Computed values

AlZn3Pd2 (C2/c) / DFT-r2SCAN / L*: 80 / color coordinate a*: 2 / CIELAB b*: 5 / chroma C*: 6
PdRhLa2 (Amm2) / DFT-r2SCAN / 5d-projected electron count per La site in the occupied bands: 2.1 / La 5d-band center vs. EF (occupied states): -2.26 eV / 4f-projected electron count per La site in the occupied bands: 0.2 / La 4f-band center vs. EF (occupied states): -2.08 eV / 4d-projected electron count per Rh site in the occupied bands: 8.4 / Rh 4d-band center vs. EF (occupied states): -2.23 eV
PtCoY2Si4 (Amm2) / DFT-r2SCAN / E_f: -0.90 eV/atom
L12 Ir3Ti / DFT-r2SCAN / plasma energy: 5.88 eV / RMS Fermi velocity: 5.28 ×10⁵ m/s / interconnect figure of merit ρλ: 8.13 ×10⁻¹⁶ Ω m²
Cr4In2Cu3Se12 (C2/m) / DFT-r2SCAN / E_f: -0.61 eV/atom
MoZrGaO6 (P4_2nm) / r2SCAN+U shifted to the HSE06 gap / index of refraction at 589 nm for light polarized perpendicular to the c-axis: 2.50 / refractive index nc at 589 nm: 2.53
ZnAgY2As2O2 (P-4m2) / DFT-r2SCAN / E_f: -1.91 eV/atom
Pd2SbO6 (P4_2/mnm) / DFT-r2SCAN / plasma energy: 2.21 eV / RMS Fermi velocity: 3.23 ×10⁵ m/s / interconnect figure of merit ρλ: 33.6 ×10⁻¹⁶ Ω m² / smallest intraband plasma frequency: 1.74 eV / largest principal plasma frequency: 2.41 eV / resistivity × MFP along the best axis: 28.6 ×10⁻¹⁶ Ω m²
Sn3Ir4La2Sb (P-4m2) / DFT-r2SCAN / closest Ir–Sn contact distance: 2.61 Å / closest Ir–Sb contact distance: 2.64 Å / closest La–Sn contact distance: 3.45 Å
Cu2RbCs2Br6 (C2/m) / r2SCAN+rVV10 / closest Cu–Br contact distance: 2.32 Å / closest Rb–Br contact distance: 3.32 Å / closest Cs–Br contact distance: 3.58 Å
ordered Ba0.5Sr0.5Si (Amm2) / DFT-r2SCAN / mean imaginary dielectric constant ε₂ due to interband transitions at wavelengths of 800 to 2500 nm: 10
La2Pd6P (R-3m) / DFT-r2SCAN / 5d-projected electron count per La site in the occupied bands: 2.0 / La 5d-band center vs. EF (occupied states): -3.27 eV / 4f-projected electron count per La site in the occupied bands: 0.2 / La 4f-band center vs. EF (occupied states): -2.81 eV / 4d-projected electron count per Pd site in the occupied bands: 9.2 / Pd 4d-band center vs. EF (occupied states): -3.39 eV
RuTa2Si2 (P4/mbm) / DFT-r2SCAN / ε″ (interband, 3 eV): 25 / ε″ (interband, 5 eV): 12
AlZn3Hf2 (Fmmm) / DFT-r2SCAN / ρλ figure of merit along the worst transport axis: 19.2 ×10⁻¹⁶ Ω m²
InCeCs2Cl6 (Pmmn) / r2SCAN+U / magnetic moment per atom: 0.10 μ_B/atom
CoTi2 (Cmcm) / DFT-r2SCAN / average volume of titanium atoms by Bader partitioning: 12.3 Å^3 / average volume of cobalt atoms by Bader partitioning: 18.6 Å^3
Ag4InGa (C2/m) / DFT-r2SCAN / small-sphere absorption in water over the 400–700 nm range: 14 μm²/μm³ / small-sphere absorption in water over the 700–1350 nm range: 3.0 μm²/μm³
Fe4NbTi (F-43m) / DFT-r2SCAN / site-projected magnetic moment of Ti: -0.88 μ_B / site-projected magnetic moment of Nb: -0.71 μ_B / site-projected magnetic moment of Fe: 2.44 μ_B
barium germanate (BaGeO3) (P-1) / DFT-r2SCAN / closest Ge–O contact distance: 1.72 Å / closest Ba–O contact distance: 2.56 Å
CuYSe2 (P3m1) / DFT-r2SCAN / atomic volume: 23.1 Å³/atom
Al2SrSi2 (Pnma) / DFT-r2SCAN / 3p-projected electron count per Al site in the occupied bands: 2.1 / Al 3p-band center vs. EF (occupied states): -4.36 eV / 3p-projected electron count per Si site in the occupied bands: 3.4 / Si 3p-band center vs. EF (occupied states): -2.89 eV
Ti6GeTe2 (P-62m) / DFT-r2SCAN / density of states at the Fermi energy: 0.71 per eV per atom
Sc4SbTe3 (I4/mmm) / r2SCAN+rVV10 / 5s-projected electron count per Te site in the occupied bands: 1.7 / Te 5s-band center vs. EF (occupied states): -12.90 eV / 5p-projected electron count per Te site in the occupied bands: 4.7 / Te 5p-band center vs. EF (occupied states): -4.58 eV
Ta3Nb2W (P21/m) / DFT-r2SCAN / total DOS at the Fermi energy calculated with SOC: 1.15 per eV per atom / binding energy per atom relative to free atoms (SOC included): 7.16 eV/atom
CrFeCuO4 (P4_122) / r2SCAN+U / principal EFG component Vzz at the Cr site: -0.90 ×10²¹ V/m² / ηQ(Cr): 0.08 / Cr NQCC (absolute value): 3.25 MHz / highest ν_NQR(Cr): 1.63 MHz
In3CrF6 (Fm-3m) / r2SCAN+U / ΔE to next VB (same spin): 0.00 eV
Hf4BTe5 (C2/m) / r2SCAN+rVV10 / 5d-projected electron count per Hf site in the occupied bands: 2.9 / Hf 5d-band center vs. EF (occupied states): -2.69 eV / 2p-projected electron count per B site in the occupied bands: 2.8 / B 2p-band center vs. EF (occupied states): -2.26 eV / 5s-projected electron count per Te site in the occupied bands: 1.8 / Te 5s-band center vs. EF (occupied states): -11.20 eV
BiAu7Ba2 (P-4m2) / DFT-r2SCAN / ⟨q_Bader⟩(Ba): 1.41 e / ⟨q_Bader⟩(Au): -0.45 e / ⟨q_Bader⟩(Bi): 0.34 e
Be5Au (F-43m), 197Au Mössbauer parameters / DFT-r2SCAN / quadrupole splitting (QS) at the Au site: 0.00 mm/s
Cs2Hg2I4Br2·H2O (Pc) / r2SCAN+rVV10 shifted to the HSE06 gap / principal index of refraction at λ = 589 nm with vibration direction 33° from c: 1.96 / refractive index along the b axis at 589 nm: 2.06 / refractive index n at 30° from [100] (λ = 589 nm): 2.30
Bi2Ga2Ba (I4/mmm) / r2SCAN+rVV10 / optical reflectivity R at 450 nm: 59 % / optical reflectivity R at 550 nm: 55 % / optical reflectivity R at 633 nm: 47 % / optical reflectivity R at 650 nm: 45 %
C10H18BF3NO3PS (P-1) / DFT-HSE06 / calculated direct gap Eg^dir: 4.43 eV / calculated energy gap including spin-orbit interaction: 4.40 eV